Simulation summary

Calculations on Nb$_{4}$CuC$_{3}$Bi (P3m1) with DFT (r2SCAN) yield a net magnetization of 0.0 Bohr magnetons per atom.
Calculations on Nd3CuO6 (C2/m) with DFT (r2SCAN) (remark: 4f moments left out) yield a net magnetization of 0.0 Bohr magnetons per atom.